amorphous SiO₂ with a surface OH density of 4.1 nm⁻², S atom (in O2S; bonded to 2 O, and to O of the surface) of reacted SO2 (inserted into a surface Si-O bond), surface coverage 0.69 nm⁻² by r²SCAN+rVV10 (remark: one small patch, and a learned potential made the glass; the surface is metastable, as it has a lower form; other products may be lower) -> d_min(S–O) 1.45 Å, longest S–O bond 1.63 Å, S(adsorbate)-O(surface) bond distance 1.63 Å, vertical offset Δz from the highest non-H atom of the pre-adsorption surface 0.3 Å